r2SCAN+rVV10 predicts that the reaction Si-O + H2S → Si-SH + H-O of one molecule with one Si-O bond in organosilicate glass (SiCOH) with one methyl group to each Si (modelled as Si22C22O33H66) (at one 1.64 Å bond picked for a low transition state, with the attacked Si bonded to 3 O and 1 C, and the leaving O to 2 Si at an angle of 127° to the bond) (remark: this method missed its lab check on reaction energies; the glass is a bond-switching model) has a change in Gibbs free energy on reaction at 1 bar per gaseous species and 25 °C of 1.12 eV, a change in Gibbs free energy on reaction at 1 bar per gaseous species and 400 °C of 1.72 eV and a change in Gibbs free energy on reaction at 1 bar per gaseous species and 900 °C of 2.47 eV.

harmonic transition-state theory on rev-vdW-DF2 predicts that the elementary step Ru(CH2CHCHCH2)(CO)3* → Ru(CH2CHCHCH2)(CO)2* + CO* over Ru(0001) in the presence of 1.9 preadsorbed CH2CHCHCH2 species per nm² (in-plane cell area 1.59 nm²) (remark: this method missed its lab check on clean surfaces' barriers; may be too fast, as any rise to the separated fragments isn't counted) has a log10 of the reactive sticking coefficient at 300 °C, neglecting site blocking by the layer of 0.0.

r2SCAN on r2SCAN+rVV10 geometries gives a surface Al atom (bonded to 5 O, and to O of the adsorbate; 1.6 Å below the adsorbate-free surface's top heavy atom) beside intact adsorbed EtOH on hydroxylated α-Al2O3(1-102) (4.1 terminal OH/nm², 4.1 bridging OH/nm²) (surface coverage 0.82 nm⁻²) a ground-state Bader charge of Al of 2.51 e and a q_Bader(Al) with the core hole (hole charge included) of 2.96 e.

PBE0-D3(BJ)/SMD//B3LYP-D4 predicts that the aqueous cleavage of the Si-O bond of SiF3-OSiH3 (a cluster model of SiO2) by HF2⁻ (no further explicit waters, etchant at 1 mol/L, associative path) (remark: this method missed its lab check; with so few waters the barrier may be far off) has a Gibbs free energy of activation ΔG‡ at 25 °C for the greatest climb from the reactants or any previously reached minimum of 62.0 kJ mol⁻¹ and a common logarithm of the transition-state theory (TST) rate per bond per second in 1 molar etchant at 25 °C of 1.9.

r2SCAN+rVV10 gives NH2 on the α-quartz SiO2(10-10) surface with a vicinal silanol density of 7.6 per nm² (molecularly adsorbed at 0.76 per nm²) (remark: this method missed its lab check) an adsorption energy, defined as E(adsorbate/surface) − E(surface) − E(free adsorbate) of -0.57 eV.

HSE06 on r2SCAN+rVV10 geometries predicts that wurtzite GaN alloyed with Ca and Nb at 16.7% and 8.33% of the cation sites, respectively (zero stress, single Ga36Ca8Nb4N48 SQS, lowest-energy unconstrained switching path found, 48 f.u. reversed) has a calculated band gap (at the transition state) of 2.5 eV.

r2SCAN with a full core hole predicts that an O atom (neighbours Ga at 1.93 Å (which has 4 O), In at 2.04 Å (4 O), In at 2.20 Å (5 O), In at 2.50 Å (5 O); 2.03 Å from the defect) at an O vacancy (charge +2; the missing O was bonded to 1 In, 1 Ga and 1 Zn; nearest metals Ga at 2.1 Å, Zn at 2.1 Å, In at 2.2 Å, Ga at 3.1 Å and Ga at 3.3 Å) in amorphous In-Ga-Zn-O (In:Ga:Zn = 3:2:1) (broadening of 1 eV, energy axis shifted so the ZnO peak matches experiment) (remark: not checked against measurements; a learned potential made the glass) has a peak absorption cross section at the oxygen K edge (1st peak out of 2) of 1.46 Mb and an O K-edge XANES peak height (absolute cross section, 2nd of 2 peaks) of 0.63 Mb.

LAK on r2SCAN geometries gives a Ga atom (bonded to 4 O; 3.11 Å from the defect) at interstitial H (charge -1; as H on metal; nearest metals Zn at 1.6 Å, Zn at 1.8 Å, Ga at 3.1 Å, Ga at 3.2 Å and Zn at 3.3 Å) in amorphous Ga-Zn oxide (Ga:Zn = 1:1) (remark: such values missed their lab check; a learned potential made the glass; usually not the lowest form at this charge) a ⁷¹Ga quadrupole coupling C_Q (eQV_zz/h) of 13.7 MHz.

PBEsol ΔSCF on r2SCAN+rVV10 geometries predicts that a surface Ir atom (bonded to 9 Ir, and to C and Co of the adsorbate; 1.1 Å below the adsorbate-free surface's top heavy atom) beside reacted Co(CO)3(NO) (split into C2CoNO3 (on Ir) and CO (on Ir and O)) on Ir(111), with a quarter layer of O in fcc hollows (2×2) (coverage 0.98 per nm²) (remark: its lab check passed, but had no case like this; other products may be lower) has an EB(Ir 4f7/2) (EF = 0, calibrated to one experimental line) of 60.64 eV and an Ir 4f7/2 BE shift from the substrate signal of -0.17 eV.

HSE06 ΔSCF on r2SCAN+rVV10 geometries gives an F atom (bonded to C, and to Hf of the surface) of intact adsorbed CH2F2 on hydroxylated monoclinic HfO2(-111), with 2.3 terminal OH and 2.3 bridging OH per nm² (coverage 0.76 per nm²) (remark: its lab check passed, but had no case like this) an EB(F 1s) (adsorbate-free surface E_vac = 0, calibrated to one experimental line) of 692.98 eV.

r2SCAN+rVV10 gives Ir_6 on clean monoclinic WO3(001) (minimum-energy configuration found, non-reacted with the surface) (remark: this method missed its lab check; an atom lies within the surface) an average adatom–adatom binding energy per atom of the cluster, isolated-adatom reference (positive = attractive) of 1.37 eV and a binding energy of one atom to the rest of the adsorbed cluster, relative to an isolated adatom (positive if bound) of 1.76 eV.

LAK on r2SCAN geometries predicts that beryllium-doped GaAlAs2 (P-4m2) containing 6.8×10²⁰ cm⁻³ of substitutional Be_Ga (6.25% of that sublattice) (ordered alloy supercell, periodic charge-neutral doping, pristine r2SCAN lattice constants, SOC not included) (remark: not checked against measurements) has an EV − EF of 0.179 eV and an energy difference between the conduction band edge and the Fermi level (Ec − EF) of 1.999 eV.

DFT-HSE06 predicts that an O vacancy near the interface in ZrO2/SiO2/Si(001) (3.7 Å into amorphous ZrO2 from interface 3 (the second SiO2/ZrO2 interface), site bonded to 3 Zr) (remark: one site in one model; a metastable level; this method missed its lab check) has a thermodynamic charge-state transition energy (+1/0) from the top of the silicon valence band of 0.57 eV, a (+1/0) charge transition level below the CBM of Si of 0.55 eV, a +1/0 CTL referenced to the VBM of amorphous ZrO2 of 3.81 eV, a (+1/0) charge transition level below the CBM of amorphous ZrO2 of 1.25 eV, a +1/0 CTL referenced to the VBM of amorphous SiO2 of 4.42 eV and a (+1/0) charge transition level below the CBM of amorphous SiO2 of 3.05 eV.

rev-vdW-DF2//r2SCAN+rVV10 predicts that the reaction F(g) → F(surface) on Ag(111) surface carrying 6.9 adsorbed fluorine atoms per nm², with no termination before adsorption (surface area of 0.86 nm² per cell) (remark: r2SCAN+rVV10 missed its lab check) has a cumulative average reaction energy up to this coverage, starting from zero of -3.57 eV.

r2SCAN + T-matrix and Boltzmann transport predicts that substitutional Cr on the Mg site (CrMg) in rock-salt magnesium monoxide (charge state 0, 4 unpaired spins, defect concentration 1e20 cm⁻³) (remark: this method missed its lab check; leaves out scattering by the defect's spin or reorientation; may not be converged in the phonon mesh) has a 200 K lattice thermal conductivity of 57.9 W/(m·K), a 400 K lattice thermal conductivity of 31.3 W/(m·K) and a 600 K lattice thermal conductivity of 20.6 W/(m·K).

LAK on r2SCAN geometries predicts that a Ga atom (bonded to 4 O; 3.01 Å from the defect) at an O vacancy with one H 3.9 Å away (charge -1; as H on metal; the missing O was bonded to 2 Ga and 2 Zn; the metals nearest to the vacant site are Ga at 1.4 Å, Ga at 1.7 Å, Ga at 2.1 Å, Ga at 3.0 Å and Ga at 3.6 Å) in amorphous Ga-Zn oxide (Ga:Zn = 5:1) (remark: such values missed their lab check; a learned potential made the glass; metals trap two of the electrons) has a ⁷¹Ga quadrupole coupling C_Q (eQV_zz/h) of -11.7 MHz.

r2SCAN+rVV10 gives the band of the Hf-Cl stretch of Cl bonded to Hf (mixed with the motion of the slab's own bonds; the lower in wavenumber of 2 such; 2 modes per cell) at the reacting site after the step HfCl4 → HfCl3* + Cl* on clean Si(100)-p(2×2) with buckled dimers (in-plane cell area of 1.2 nm²) (remark: the product may have lower forms; less sure, as it couples to atoms that were held) a mean harmonic wavenumber weighted by IR intensity of 339 cm⁻¹.

ωB97X-D3(BJ) gives the transition state for conversion of ZrF3I and HI into ZrF2I2 and HF by homogeneous vapor-phase protonolysis (on the S = 0 spin surface) a H···F separation in the nascent bond of 1.28 Å and a MBO(H···F) for the bond being formed of 0.30.

transition-state theory with Eckart tunneling on ωB97M-V//ωB97X-D3(BJ) predicts that WBr3F2 + HF → WBr2F3 + HBr (gas-phase protonolysis) (remark: this method missed its lab check on rates; overstated, as the saddle lies below the reactants; strong spin-orbit coupling is left out) has a log10 of the high-pressure-limit rate constant (cm³ molecule⁻¹ s⁻¹) at 100 °C of -11.1, a log10 of the high-pressure-limit rate constant (cm³ molecule⁻¹ s⁻¹) at 200 °C of -11.6, a log10 of the high-pressure-limit rate constant (cm³ molecule⁻¹ s⁻¹) at 300 °C of -11.8 and a log10 of the high-pressure-limit rate constant (cm³ molecule⁻¹ s⁻¹) at 400 °C of -12.0.

RPBE ΔSCF on r2SCAN+rVV10 geometries predicts that a Si atom (in BrH2Si; bonded to 2 H and Br, and to 3 Cu of the surface) of reacted SiH2Br2 (split into BrH2Si (on Cu) and Br (on Cu)) on clean Cu(111) (surface coverage 1.14 nm⁻²) (remark: its lab check passed, but had no case like this; other products may be lower) has an EB(Si 2p3/2) (EF = 0, calibrated to one experimental line) of 100.26 eV.

r2SCAN on HSE06 geometries gives a N–Li defect pair (N_O–Li_i) in beta-gallium sesquioxide (C2/m) (charge +1, spin 1/2, on the O site with 3 Ga at a mean 1.87 Å, about C1 symmetry, nucleus: O with 3 Ga at 1.81 to 1.94 Å, 2.94 Å from the atom with the most spin) a ¹⁷O quadrupole coupling constant of 6.14 MHz and a net spin within the atom's Voronoi cell of 0.028 electrons.

BEEF-vdW on rescaled rev-vdW-DF2 geometries predicts that F diffusion toward the bulk at the Si-terminated ZrSi2(021) surface (axes c < a < b, the most weakly bound atom of an adsorbed layer of 4.9 F atoms/nm² (3 per cell), with the others left on the surface, from its most stable site up to 2.58 Å deep to that 2.58 to 5.16 Å deep) (remark: not checked against measurements; metastable, as a structure with another adatom moved lies lower; the saddle leads to a state with another adatom moved; not the effective barrier, as the route passes a lower minimum that would trap the atom) has a saddle-point energy relative to the initial site, ZPE not included of 0.43 eV.

DFT-r2SCAN predicts that a Bi–F defect pair (Bi_Ge–F_i) in diamond-cubic germanium (Fd-3m) (at the experimental lattice parameters, charge state 0) has a Ge Bader charge (mean of 3 atoms, 6.2 Å from defect centre) of -0.02 e.

PBEsol on HSE06 geometries predicts that a B–S defect pair (BSi–SC) in 4H-carborundum (4H polytype, charge 0, spin 1/2, on the hexagonal site of C and the hexagonal site of Si, about Cs symmetry, nucleus: C with 4 Si at 1.89 Å, 3.57 Å from the atom with the most spin, mean of 2 alike) (remark: the cell is far too small for this state; sensitive to the k-mesh) has a ¹³C isotropic hyperfine parameter a_iso of 32.2 MHz, an axial component b of the carbon-13 hyperfine tensor (A∥ = a + 2b) of -0.15 MHz and a net spin within the atom's Voronoi cell of 0.007 electrons.

LAK on r2SCAN geometries gives a Ga atom (bonded to 5 O; 3.26 Å from the defect) at two interstitial H from a split H2 (charge 0; as one H on metal and a hydroxyl; the metals nearest to either H are Zn at 1.7 Å, Zn at 1.8 Å, Zn at 2.2 Å, In at 2.6 Å and In at 2.8 Å) in amorphous In-Ga-Zn-O (In:Ga:Zn = 2:1:3) (remark: such values missed their lab check; a learned potential made the glass) a ⁷¹Ga quadrupole coupling C_Q (eQV_zz/h) of -10.0 MHz.

LAK on r2SCAN geometries predicts that an O atom (bonded to 1 Ga and 2 Zn; to 1 Ga and 3 Zn without the defect; 2.89 Å from the defect) at an O vacancy holding one H (charge -1; as H on metal; the missing O was bonded to 1 Ga and 3 Zn; nearest metals Zn at 1.9 Å, Zn at 2.0 Å, Ga at 2.1 Å, Zn at 2.7 Å and Ga at 2.8 Å) in amorphous In-Ga-Zn oxide (In:Ga:Zn = 1:3:6) (remark: such values missed their lab check; a learned potential made the glass; metals trap two of the electrons, and in HSE06 such forms are almost never as stable as charge +1) has a ¹⁷O quadrupole coupling constant (C_Q) of 3.77 MHz.

harmonic transition-state theory on r2SCAN+rVV10//rev-vdW-DF2 predicts that the reaction chd* → cyclo[CH2CHCHCHCHCH]* + H* on Rh(111) precovered with 1.9 (EtCp) per nm² (1.57 nm² cell, chd: 1,3-cyclohexadiene) (remark: the same calculation in rev-vdW-DF2 missed its lab check on clean surfaces' barriers; the slab's lower magnetic state isn't used; may be too fast, as any rise to the separated fragments isn't counted) has a log10 of the forward rate constant in s⁻¹ at 200 °C of 11.0, a log10 of the forward rate constant in s⁻¹ at 300 °C of 11.4 and a log10 of the forward rate constant in s⁻¹ at 400 °C of 11.7.

DFT-r2SCAN predicts that layered hexagonal AlN co-doped with 16.7 cat% Mg and 16.7 cat% Si, held flat (in-plane cell vectors of the wurtzite phase's (0001) plane scaled by +3% biaxial strain, one special quasi-random Al32Mg8Si8N48 cell) (remark: not checked against measurements) has a unit-cell edge length a of 3.214 Å and a c of 4.273 Å.

DFT-HSE06 gives an O vacancy near the interface of HfO2 on GaN(0001) (1.9 Å into the amorphous HfO2 from interface 2, the N face, (000-1), of GaN against HfO2, at a site bonded to 2 Hf) (remark: one site in one model; one charge is only metastable; this method missed its lab check) a 0/-1 CTL referenced to the VBM of amorphous HfO2 of 4.24 eV and a (0/-1) charge transition level below the CBM of amorphous HfO2 of 1.32 eV.

TASK gives substitutional In on an Hf site near the amorphous HfO2/amorphous In3GaZn2O8 interface (d = 1.2 Å from interface 2 into a-HfO2, local coordination 6 × O) (remark: one site in one model; involves a charge at which the stack's own anions bond to each other; the same calculation in HSE06 missed its lab check) a Hubbard U of the defect level, U_eff, with q = 0 as the middle charge state of -0.29 eV.

RPBE at r2SCAN's lattice predicts that a Fe–Si defect pair (FeGa–SiGa) in wurtzite gallium mononitride (P63mc) (C1-symmetric defect with net charge 0) has an interatomic distance d_Si–N from the defect Si, averaged over 4 adjacent N atoms of 1.776 Å.

rev-vdW-DF2 predicts that MoCp(CO)2(NO) adsorbed on Mo(321) precovered with 6.6 CO per nm² (1.67 nm² cell) has a shortest Mo(adsorbate)–Mo(surface) bond length of 2.87 Å, a shortest C-Mo distance (adsorbate C, surface Mo) of 2.16 Å, a shortest O-Mo distance (adsorbate O, surface Mo) of 2.01 Å, a shortest N-Mo distance (adsorbate N, surface Mo) of 2.10 Å, a longest Mo–C bond in the adsorbed species of 2.38 Å and a r_max(C–C), adsorbate-internal bonds of 1.43 Å.